First-principles data

[r2SCAN+rVV10 on r2SCAN geometries] Cu in No. 225, (111) cleavage through a layer of interstitial H, H areal density 2.01 nm⁻², i.e. 1 per 9 in-plane primitive cells, uncharged cell, interlayer spacing 2.06 Å at the cut: change in relaxed work of separation per H atom (bulk-to-surface segregation energy, negative if embrittling) = -0.76 eV, relative shift of the relaxed separation work from the pure-crystal value = -6.6 %
[r²SCAN] Ru in No. 194, (0001) cleavage through a layer of interstitial H, H areal density 5.26 nm⁻², i.e. 1 per 3 in-plane primitive cells, uncharged cell, interlayer spacing 2.13 Å at the cut: change in relaxed work of separation per H atom (bulk-to-surface segregation energy, negative if embrittling) = -1.04 eV, relative shift of the relaxed separation work from the pure-crystal value = -15.3 %
[RPBE on rescaled r2SCAN geometries] Ir in No. 225, (111) cleavage through a layer of interstitial H, H areal density 7.82 nm⁻², i.e. 1 per 2 in-plane primitive cells, uncharged cell, interlayer spacing 2.22 Å at the cut: change in relaxed work of separation per H atom (bulk-to-surface segregation energy, negative if embrittling) = -1.46 eV, relative shift of the relaxed separation work from the pure-crystal value = -43.2 %
[PBEsol on rescaled r2SCAN geometries] MoSi₂ in No. 139, (001) cleavage through a layer of interstitial H, C11b structure with 2.44 H atoms per nm² (equivalently 1 per 4 2D primitive cells), neutral cell, separation between planes 1.33 Å apart, both cleavage faces terminated by Si (remark: not checked against measurements): change in relaxed work of separation per H atom (bulk-to-surface segregation energy, negative if embrittling) = -1.65 eV, relative shift of the relaxed separation work from the pure-crystal value = -12.3 %, relaxed work of separation W_sep (both surfaces combined) = 4.63 J m⁻²